First-principles data

Within PBEsol ΔSCF on r²SCAN+rVV10 geometries, a surface Zn atom (bonded to 3 O, and to Cl of the adsorbate; 1.7 Å below the adsorbate-free surface's top heavy atom) beside intact adsorbed SiMe3Cl on bare, unpassivated amorphous InGaZnO<sub>4</sub> (surface concentration Γ = 0.86 nm⁻²) (remark: its lab check passed, but had no case like this; one small patch, and a learned potential made the glass; at best metastable, as a reacted form is lower) is found to have a core-level Zn 2p3/2 binding-energy shift (relative to the substrate's own line) of 0.50 eV. Within PBEsol ΔSCF on r²SCAN+rVV10 geometries, a Zn atom (in HOZn; bonded to O, and to 2 O of the surface) of the adsorbed product of the step O-ZnEt* + H2O → O-Zn(OH)* + C2H6 (earlier: ZnEt2 binds at O-H and loses Et as C2H6) on hydroxylated wurtzite ZnO(0001), with 5.6 bridging OH per nm² (coverage 0.92 per nm²) (remark: its lab check passed, but had no case like this; the slab has an unscreened polarization field; the slab's own field lowers the top's lines by roughly 0.2 eV against the substrate's; the product may have lower forms) is found to have a core-level Zn 2p3/2 binding-energy shift (relative to the substrate's own line) of 0.89 eV.